Simulation summary

[DFT (r2SCAN)] anatase (titanium dioxide), point defect Y_Ti: net atomic charge of Y from Bader analysis, defect charge state -1 = 2.22 e
[DFT (r2SCAN)] hexagonal indium nitride, point defect Y_In: net atomic charge of Y from Bader analysis, defect charge state 0 = 2.01 e